Calculated properties

When a proton bound to O at the 180° domain wall on (11-20) in R3c LiTaO3 (Y-type wall, q = +1, defect at (0.625, 0.875, 0.25) in the rhombohedral cell of the paraelectric parent, 81 Å² of wall per defect) is calculated with r2SCAN+rVV10 (remark: the defect changes its form as the wall passes), the shortest H bond length at the most stable site at the domain wall is 0.99 Å, the H Bader charge at the energetically favored wall site is 0.60 e, the minimum bond length at H in the domain where the defect is lowest in energy is 0.99 Å and the Bader charge of H in its preferred domain is 0.61 e.
We ran r2SCAN+rVV10 on a positively charged hydrogen interstitial bound to O at the 180° domain wall on the (21$\bar{3}$0) plane of wurtzite ZnO (kinked IDB*, kink spacing 2½ cells, migrating by kink motion, charge state +1, one defect per 89 Å² of wall) and found that its shortest H bond length at the most stable site at the domain wall is 0.97 Å, its H Bader charge at the energetically favored wall site is 0.55 e, its minimum bond length at H in the domain where the defect is lowest in energy is 0.97 Å and its Bader charge of H in its preferred domain is 0.53 e.
We ran r2SCAN+rVV10 on a positively charged hydrogen interstitial bound to N at the 180° domain wall on the (21$\bar{3}$0) plane of wurtzite AlN (kinked IDB*, kink spacing 2½ cells, migrating by kink motion, charge state +1, one defect per 82 Å² of wall) and found that its shortest H bond length at the most stable site at the domain wall is 1.02 Å, its H Bader charge at the energetically favored wall site is 0.28 e, its minimum bond length at H in the domain where the defect is lowest in energy is 1.01 Å and its Bader charge of H in its preferred domain is 0.24 e.
We ran r2SCAN+rVV10 on a proton bound to O at the 180° domain wall on (010) in polar orthorhombic (Pca21) HfO2 (with the tetragonal pattern kept and the polar layers in register, charge +1, defect at (0.25, 0.75, 0.25) of the non-polar parent's cell, 3-fold O site, one defect per 53 Å² of wall) (remark: the proton changes its anion as the wall passes) and found that its shortest H bond length at the most stable site at the domain wall is 0.97 Å, its H Bader charge at the energetically favored wall site is 0.57 e, its minimum bond length at H in the domain where the defect is lowest in energy is 0.97 Å and its Bader charge of H in its preferred domain is 0.57 e.
We ran r2SCAN+rVV10 on a proton bound to O at the 180° domain wall on (100) in polar orthorhombic (Pca21) ZrO2 (with the tetragonal pattern reversed and the polar layers in register, charge +1, defect at (0.25, 0.75, 0.25) of the non-polar parent's cell, 3-fold O site, one defect per 51 Å² of wall) and found that its shortest H bond length at the most stable site at the domain wall is 0.97 Å, its H Bader charge at the energetically favored wall site is 0.57 e, its minimum bond length at H in the domain where the defect is lowest in energy is 0.97 Å and its Bader charge of H in its preferred domain is 0.57 e.
We ran r2SCAN+rVV10 on a proton bound to O at the 180° domain wall on (11-20) in R3c LiNbO3 (Y-type wall, q = +1, defect at (0.625, 0.875, 0.25) in the rhombohedral cell of the paraelectric parent, 82 Å² of wall per defect) and found that its shortest H bond length at the most stable site at the domain wall is 0.98 Å, its H Bader charge at the energetically favored wall site is 0.59 e, its minimum bond length at H in the domain where the defect is lowest in energy is 0.98 Å and its Bader charge of H in its preferred domain is 0.59 e.